{"compound": "ordered Si₀.₂₅Ge₀.₇₅", "space_group": "P3m1", "method": "r²SCAN", "atomic volume [Å3/atom]": 22.0}